Computed values

## monoclinic hafnium oxide in P2₁/c, complex of interstitial hydrogen and substitutional carbon on the oxygen site (Hᵢ–C_O), on the O site with 3 Hf neighbours at a mean 2.08 Å, net spin 0 μB at charge +3 and 1 μB at charge +2, in a metastable form at charge +2
HISS results
remark: it has rearranged away from the named sites; one charge is never the lowest (negative U); such barriers missed their lab check, and real ones can be far lower
electron capture barrier from Marcus theory (initial charge state +3): 0.00 eV

## monoclinic IGZO in P2/m, substitutional cobalt on the gallium site (CoGa), with its cations ordered, net spin 3 μB at charge +1 and 4 μB at charge 0
DFT-r2SCAN results
remark: the spin is unsure; a lower electronic state was found; from an extrapolated curve; such barriers missed their lab check, and real ones can be far lower
electron capture barrier from Marcus theory (initial charge state +1): 0.20 eV
activation barrier for capture of a hole at charge 0, Marcus model: 0.09 eV

## beta-Si3N4 in P63/m, Si on N's site, on the N site with 3 Si neighbours at a mean 1.73 Å, net spin 0 μB at charge +1 and 1 μB at charge 0
HISS results
remark: one charge is never the lowest (negative U); other motions may carry the capture; such barriers missed their lab check, and real ones can be far lower
activation barrier for capture of a hole at charge 0, Marcus model: 1.29 eV

## diamond cubic Si in Fd-3m, interstitial Mn, net spin 5 μB at charge +2 and 4 μB at charge +1
DFT-HSE06 results
remark: the carrier changes its orbital on the way; such barriers missed their lab check, and real ones can be far lower
electron capture barrier from Marcus theory (initial charge state +2): 1.42 eV
hole capture barrier E_b (classical, CCD, initial charge state q = +1): 0.27 eV
activation barrier for capture of a hole at charge +1, Marcus model: 0.30 eV

## monoclinic zirconia, substitutional tellurium on the oxygen site (TeO), on the O site with 4 Zr neighbours at a mean 2.21 Å, net spin 1 μB at charge +3 and 0 μB at charge +2, in a metastable form at charge +2
DFT-r2SCAN results
remark: it has rearranged away from the named sites; one charge is never the lowest (negative U); such barriers missed their lab check, and real ones can be far lower
electron capture barrier from Marcus theory (initial charge state +3): 0.37 eV

## zinc-blende SiGe, substitutional palladium on the silicon site (PdSi), an ordered alloy, net spin 0 μB at charge 0 and 1 μB at charge -1
DFT-HSE06 results
remark: the same atoms are lower as another defect; the spin is unsure; such barriers missed their lab check, and real ones can be far lower
electron capture barrier from Marcus theory (initial charge state 0): 0.08 eV

## α-quartz silica, substitutional cadmium on the silicon site (CdSi), net spin 4 μB at charge +2 and 3 μB at charge +1, in a metastable form at charge +1
DFT-r2SCAN results
remark: the same atoms are lower as another defect; the spin is unsure; one charge would lose its carrier to a band; from an extrapolated curve; such barriers missed their lab check, and real ones can be far lower
activation barrier for capture of a hole at charge +1, Marcus model: 0.64 eV

## monoclinic gallium oxide, missing gallium atom (VGa), on the Ga site with 4 O neighbours at a mean 1.84 Å, net spin 1 μB at charge -2 and 0 μB at charge -3, in a metastable form at charge -2
DD-r2SCAN results
remark: one charge is never the lowest (negative U); the carrier changes its orbital on the way; the host also self-traps holes; such barriers missed their lab check, and real ones can be far lower
activation barrier for capture of a hole at charge -3, Marcus model: 0.27 eV

## 4H-silicon carbide, substitutional boron on the silicon site (BSi), on the hexagonal site of Si, net spin 1 μB at charge 0 and 0 μB at charge -1
DD-r2SCAN results
remark: from an extrapolated curve; such barriers missed their lab check, and real ones can be far lower
electron capture barrier from Marcus theory (initial charge state 0): 1.05 eV
hole capture barrier E_b (classical, CCD, initial charge state q = -1): 0.02 eV
activation barrier for capture of a hole at charge -1, Marcus model: 0.05 eV

## bixbyite In2O3 in Ia-3, S on O's site, net spin 0 μB at charge +2 and 1 μB at charge +1
HISS results
remark: a lower electronic state was found; one charge is never the lowest (negative U); from an extrapolated curve; such barriers missed their lab check, and real ones can be far lower
electron capture barrier from Marcus theory (initial charge state +2): 0.27 eV

## gallium nitride, interstitial tungsten (Wᵢ), net spin 1 μB at charge +5 and 0 μB at charge +4
DD-r2SCAN results
remark: an unsure charge correction; such barriers missed their lab check, and real ones can be far lower
electron capture barrier from Marcus theory (initial charge state +5): 2.13 eV
hole capture barrier E_b (classical, CCD, initial charge state q = +4): 0.00 eV
activation barrier for capture of a hole at charge +4, Marcus model: 0.00 eV

## tetragonal germanium dioxide, substitutional titanium on the germanium site (TiGe), net spin 0 μB at charge 0 and 1 μB at charge -1
DFT-r2SCAN results
remark: one charge would lose its carrier to a band; from an extrapolated curve; such barriers missed their lab check, and real ones can be far lower
electron capture barrier from Marcus theory (initial charge state 0): 0.46 eV
activation barrier for capture of a hole at charge -1, Marcus model: 1.98 eV